ordered Al0.25In0.75Se [P1] / rVV10 (remark: doubtful: the cell and its end members may not have kept one structure) / energy of mixing ΔE_mix (reference states: InSe and AlSe, both in space group C2/m): -1.120 meV atom⁻¹
ordered Al0.5In0.5Se [P1] / r2SCAN+D3(BJ) (remark: doubtful: the cell and its end members may not have kept one structure) / energy of mixing ΔE_mix (reference states: InSe and AlSe, both in space group C2/m): -14.07 meV atom⁻¹
ordered Al0.75In0.25Se [P1] / r2SCAN+D3(BJ) (remark: doubtful: the cell and its end members may not have kept one structure) / energy of mixing ΔE_mix (reference states: InSe and AlSe, both in space group C2/m): -1.153 meV atom⁻¹